{"compound": "Cr2MoVN4", "space_group": "P3m1", "system": "(0001) in-plane biaxial strain of +2.4%", "method": "r2SCAN+rVV10", "density of electronic states g(E) within roughly 0.2 eV on either side of the Fermi level [states/eV per atom]": 0.544, "energy relative to the unstrained structure [meV per atom]": 21.44, "mean in-plane normal stress in the tension-positive convention [GPa]": 15.91}
{"compound": "Ba2IrZnN", "space_group": "P4/mmm", "system": "under uniaxial strain of +2% in the [110] direction, other dimensions fixed", "method": "N12", "density of electronic states g(E) within roughly 0.2 eV on either side of the Fermi level [states/eV per atom]": 0.489, "energy relative to the unstrained structure [meV per atom]": 1.532, "σ_uniaxial (tensile > 0) [GPa]": 1.132}
{"compound": "La2CoNiSe6", "space_group": "R-3", "method": "optB88-vdW", "density of electronic states g(E) within roughly 0.2 eV on either side of the Fermi level [states/eV per atom]": 0.727}
{"compound": "Sc3Co", "space_group": "P63/mmc", "system": "lattice parameters set to Sc3Sn values", "method": "GGA-PBEsol", "remark": "doubtful: the cells may be in different spin or electronic states, so their differences needn't come from the stated change", "density of electronic states g(E) within roughly 0.2 eV on either side of the Fermi level [states/eV per atom]": 1.689}
{"compound": "Ta5Pt", "space_group": "C2/m", "system": "(100) in-plane biaxial strain of +0.75%", "method": "HSE", "density of electronic states g(E) within roughly 0.2 eV on either side of the Fermi level [states/eV per atom]": 0.505, "energy relative to the unstrained structure [meV per atom]": 1.892, "mean in-plane normal stress in the tension-positive convention [GPa]": 2.268}
{"compound": "BaIr", "space_group": "P63/mmc", "method": "LAK", "density of electronic states g(E) within roughly 0.2 eV on either side of the Fermi level [states/eV per atom]": 0.449, "Fermi-surface average of vF [10⁵ m/s]": 6.759}
{"compound": "LuCu4In", "space_group": "F-43m", "system": "(001) in-plane biaxial strain of +1.2%", "method": "r2SCAN+SOC", "density of electronic states g(E) within roughly 0.2 eV on either side of the Fermi level [states/eV per atom]": 0.104, "energy relative to the unstrained structure [meV per atom]": 2.638, "mean in-plane normal stress in the tension-positive convention [GPa]": 2.307}
{"compound": "Al2Cu", "space_group": "C2/m", "method": "r2SCAN+SOC", "density of electronic states g(E) within roughly 0.2 eV on either side of the Fermi level [states/eV per atom]": 0.290}
{"compound": "MgZrRuAg", "space_group": "P4mm", "system": "lattice parameters set to MgZrRuRh values", "method": "GGA-PBEsol", "density of electronic states g(E) within roughly 0.2 eV on either side of the Fermi level [states/eV per atom]": 0.604, "Fermi-surface average of vF [10⁵ m/s]": 3.539, "unscreened plasma energy averaged over polarisation directions [eV]": 4.535, "intraband plasma energy for polarisation parallel to the basal plane [eV]": 4.330, "Drude plasma energy ħω_p along the c axis [eV]": 4.921, "ρ × λ (directional average) [10⁻¹⁶ Ω m²]": 11.81}
{"compound": "Mo2N", "space_group": "P-31m", "system": "lattice parameters set to Ta2N values", "method": "GGA-PBEsol", "density of electronic states g(E) within roughly 0.2 eV on either side of the Fermi level [states/eV per atom]": 0.666}
{"compound": "BaAuGaGe2", "space_group": "I-4m2", "method": "optPBE-vdW", "density of electronic states g(E) within roughly 0.2 eV on either side of the Fermi level [states/eV per atom]": 0.287}
{"compound": "MoIrSi", "space_group": "Imma", "system": "on the lattice of MoIrAl", "method": "WC", "density of electronic states g(E) within roughly 0.2 eV on either side of the Fermi level [states/eV per atom]": 0.577}
{"compound": "LaAuZn2Ga", "space_group": "I-4m2", "method": "HSE", "density of electronic states g(E) within roughly 0.2 eV on either side of the Fermi level [states/eV per atom]": 0.586}
{"compound": "HfNb2TaC4", "space_group": "Pmmm", "method": "r²SCAN", "density of electronic states g(E) within roughly 0.2 eV on either side of the Fermi level [states/eV per atom]": 0.335}
{"compound": "Ti3Mo2Ni", "space_group": "P4/mmm", "method": "TPSS", "density of electronic states g(E) within roughly 0.2 eV on either side of the Fermi level [states/eV per atom]": 1.052}
{"compound": "Sr4ZnAu", "space_group": "P4/mmm", "method": "HISS", "density of electronic states g(E) within roughly 0.2 eV on either side of the Fermi level [states/eV per atom]": 1.166}